beta-tantalum (P42/mnm, no. 136), calculated at 600 K
functional: r²SCAN
median mean free path Λ of thermal energy carriers: 19 nm
median heat-carrier speed: 2.0 km/s
κ-weighted median phonon relaxation time: 9.2 ps

SrRuSbO6 (P312, no. 149), calculated at 300 K
functional: r²SCAN
median mean free path Λ of thermal energy carriers: 32 nm
median heat-carrier speed: 2.7 km/s
κ-weighted median phonon relaxation time: 12 ps

Cr(SO4)F (P-1, no. 2), calculated at 600 K
functional: r2SCAN+U
median mean free path Λ of thermal energy carriers: 5.8 nm
median heat-carrier speed: 3.4 km/s
κ-weighted median phonon relaxation time: 1.8 ps

Gd6IrO12 (R-3, no. 148), calculated at 300 K
functional: r²SCAN
median mean free path Λ of thermal energy carriers: 53 nm
median heat-carrier speed: 2.7 km/s
κ-weighted median phonon relaxation time: 17 ps

BiIrTe (P213, no. 198), calculated at 300 K
functional: r²SCAN
median mean free path Λ of thermal energy carriers: 110 nm
median heat-carrier speed: 2.1 km/s
κ-weighted median phonon relaxation time: 44 ps

GeSe2 (germanium diselenide) (Fdd2, no. 43), calculated at 300 K
functional: r2SCAN+rVV10
median mean free path Λ of thermal energy carriers: 4.1 nm
median heat-carrier speed: 1.1 km/s
κ-weighted median phonon relaxation time: 4.0 ps

NdBi2O4Cl (P4/mmm, no. 123), calculated at 300 K
functional: r²SCAN
median mean free path Λ of thermal energy carriers: 24 nm
median heat-carrier speed: 2.2 km/s
κ-weighted median phonon relaxation time: 12 ps

Dy3GaO6 (Cmc21, no. 36), calculated at 600 K
functional: r²SCAN
median mean free path Λ of thermal energy carriers: 29 nm
median heat-carrier speed: 2.6 km/s
κ-weighted median phonon relaxation time: 9.6 ps

Sr2AgSbO6 (P21/c, no. 14), calculated at 300 K
functional: r²SCAN
median mean free path Λ of thermal energy carriers: 25 nm
median heat-carrier speed: 2.7 km/s
κ-weighted median phonon relaxation time: 7.6 ps

CsP7 (Pbcm, no. 57), calculated at 300 K
functional: r2SCAN+rVV10
median mean free path Λ of thermal energy carriers: 6.0 nm
median heat-carrier speed: 1.4 km/s
κ-weighted median phonon relaxation time: 4.5 ps

NaGaTe2 (I4/mcm, no. 140), calculated at 300 K
functional: r2SCAN+rVV10
median mean free path Λ of thermal energy carriers: 6.4 nm
median heat-carrier speed: 1.6 km/s
κ-weighted median phonon relaxation time: 4.0 ps

V3Sn (Pm-3n, no. 223), calculated at 300 K
functional: r²SCAN
median mean free path Λ of thermal energy carriers: 67 nm
median heat-carrier speed: 2.7 km/s
κ-weighted median phonon relaxation time: 24 ps

CuCrSnS4 (Imma), at 600 K
functional: r²SCAN
median mean free path Λ of thermal energy carriers: 86 nm
median heat-carrier speed: 2.9 km/s
κ-weighted median phonon relaxation time: 23 ps

InAl2Sb3 (Cc, no. 9), calculated at 600 K
functional: r2SCAN+rVV10
median mean free path Λ of thermal energy carriers: 270 nm
median heat-carrier speed: 2.3 km/s
κ-weighted median phonon relaxation time: 110 ps

La2O2Te (I4/mmm), at 600 K
functional: r²SCAN
median mean free path Λ of thermal energy carriers: 10 nm
median heat-carrier speed: 2.3 km/s
κ-weighted median phonon relaxation time: 5.1 ps

Cu4ZrTe4 (I-42m, no. 121), calculated at 600 K
functional: r2SCAN+rVV10
median mean free path Λ of thermal energy carriers: 30 nm
median heat-carrier speed: 1.9 km/s
κ-weighted median phonon relaxation time: 13 ps

AgIn3As2S2 (P-4m2), at 300 K
functional: r2SCAN+rVV10
median mean free path Λ of thermal energy carriers: 11 nm
median heat-carrier speed: 1.5 km/s
κ-weighted median phonon relaxation time: 8.4 ps

monoclinic indium monoselenide (C2/m, no. 12), calculated at 300 K
functional: r2SCAN+rVV10
median mean free path Λ of thermal energy carriers: 40 nm
median heat-carrier speed: 1.8 km/s
κ-weighted median phonon relaxation time: 22 ps

Ba2HfTe2S2 (I4/mmm), at 600 K
functional: r2SCAN+rVV10
median mean free path Λ of thermal energy carriers: 11 nm
median heat-carrier speed: 1.9 km/s
κ-weighted median phonon relaxation time: 5.4 ps

ordered W0.5Mo0.5Se1.5S0.5 (P3m1, no. 156), calculated at 300 K
functional: r2SCAN+rVV10
median mean free path Λ of thermal energy carriers: 200 nm
median heat-carrier speed: 2.8 km/s
κ-weighted median phonon relaxation time: 53 ps

ZrO2 (Pnma), at 600 K
functional: r²SCAN
median mean free path Λ of thermal energy carriers: 14 nm
median heat-carrier speed: 3.7 km/s
κ-weighted median phonon relaxation time: 3.4 ps

Tb7CoI12 (R-3), at 300 K
functional: r2SCAN+rVV10
median mean free path Λ of thermal energy carriers: 33 nm
median heat-carrier speed: 1.4 km/s
κ-weighted median phonon relaxation time: 22 ps

GaSe2 (P1, no. 1), calculated at 600 K
functional: r2SCAN+rVV10
median mean free path Λ of thermal energy carriers: 16 nm
median heat-carrier speed: 1.9 km/s
κ-weighted median phonon relaxation time: 7.7 ps

stannite-type Cu2ZnSiTe4, calculated at 300 K
functional: r2SCAN+rVV10
median mean free path Λ of thermal energy carriers: 150 nm
median heat-carrier speed: 2.1 km/s
κ-weighted median phonon relaxation time: 74 ps